We ran r²SCAN on Ti5Si3 (P63/mcm) and found that its total magnetic moment per atom is 0.00 μ_B/atom. When cubic Li2AgAl (F-43m) is calculated with r²SCAN, the total magnetic moment per atom is 0.00 μ_B/atom. We ran r²SCAN on tetragonal Ti2Zn2Al (P4/m) and found that its total magnetic moment per atom is 0.00 μ_B/atom. We ran r2SCAN+rVV10 on FeSb3C8N8H20F24 (P1) (remark: the magnetic order is undecided) and found that its total magnetic moment per atom is 0.05 μ_B/atom. When monoclinic gold(III) phosphate (AuPO4) (C2/c) is calculated with r²SCAN, the total magnetic moment per atom is 0.00 μ_B/atom. We ran r2SCAN+rVV10 on orthorhombic Ba2Sc2O5 (Ima2) and found that its total magnetic moment per atom is 0.00 μ_B/atom. When monoclinic Pd3Sn4 (C2/m) is calculated with r²SCAN, the total magnetic moment per atom is 0.00 μ_B/atom. We ran r2SCAN+D4 on monoclinic AgAlP2S6 (C2) and found that its total magnetic moment per atom is 0.00 μ_B/atom. We ran r²SCAN on orthorhombic CeCu4Al2 (Pnma) (remark: the magnetic order is undecided) and found that its total magnetic moment per atom is 0.14 μ_B/atom. We ran r²SCAN on cubic Ti4C3N (Pm-3m) and found that its total magnetic moment per atom is 0.00 μ_B/atom. We ran r²SCAN on monoclinic Ag24Sb7NS32 (Cm) and found that its total magnetic moment per atom is 0.00 μ_B/atom. When Ba2S3 (I41md) is calculated with HSE, the total magnetic moment per atom is 0.00 μ_B/atom. When Mg24Zn4Ni3GeO32 (I4/mmm) is calculated with r2SCAN+U (remark: the magnetic order is undecided), the total magnetic moment per atom is 0.03 μ_B/atom. We ran r2SCAN+rVV10 on hexagonal Hf3N2 (P63mc) and found that its total magnetic moment per atom is 0.00 μ_B/atom. When Al31Ge16BiTe16 (P2) is calculated with HSEsol, the total magnetic moment per atom is 0.00 μ_B/atom. We ran r2SCAN+rVV10 on monoclinic CeBi3Se6 (P21/m) (remark: the magnetic order is undecided) and found that its total magnetic moment per atom is 0.00 μ_B/atom. When MoTe2 (P-6m2) is calculated with rev-vdW-DF2, the total magnetic moment per atom is 0.00 μ_B/atom. We ran r2SCANh on ScGa7Al8As8P8 (P1) and found that its total magnetic moment per atom is 0.00 μ_B/atom. When tetragonal YSbOS2 (P4/nmm) is calculated with rev-vdW-DF2, the total magnetic moment per atom is 0.00 μ_B/atom. When HgInAlO4 (Imma) is calculated with r²SCAN, the total magnetic moment per atom is 0.00 μ_B/atom. When tetragonal Sr4Bi2S (I4/mmm) is calculated with r2SCAN+rVV10, the total magnetic moment per atom is 0.00 μ_B/atom. We ran r²SCAN on triclinic Cu2ZnSiSeS3 (P1) and found that its total magnetic moment per atom is 0.00 μ_B/atom. We ran r²SCAN on tetragonal MnPd6Sb (P4/mmm) and found that its total magnetic moment per atom is 0.00 μ_B/atom. When orthorhombic Ba4O3H2 (Cmce) is calculated with r²SCAN, the total magnetic moment per atom is 0.00 μ_B/atom. We ran r²SCAN on Sc2NiSi3 (Fmmm) and found that its total magnetic moment per atom is 0.00 μ_B/atom. We ran BEEF-vdW on orthorhombic Nb5Ge (Cmmm) and found that its total magnetic moment per atom is 0.00 μ_B/atom. When NaBi5Ta4O18 (Cm) is calculated with r2SCAN+rVV10, the total magnetic moment per atom is 0.00 μ_B/atom. We ran r2SCAN0 on rhombohedral Pd8Pt7SnF48 (R-3) (remark: the magnetic order is undecided) and found that its total magnetic moment per atom is 0.25 μ_B/atom. We ran r²SCAN on hexagonal Nb4SiC2 (P63/mmc) and found that its total magnetic moment per atom is 0.00 μ_B/atom. When cubic Tb32AgPo31 (Pm-3m) is calculated with r2SCAN+rVV10 (remark: 4f moments left out), the total magnetic moment per atom is 0.00 μ_B/atom. We ran BEEF-vdW on orthorhombic RbAg3Al2 (Cmcm) and found that its total magnetic moment per atom is 0.00 μ_B/atom. When trigonal Ca3Ag2Zn2P4 (P-3m1) is calculated with r²SCAN, the total magnetic moment per atom is 0.00 μ_B/atom.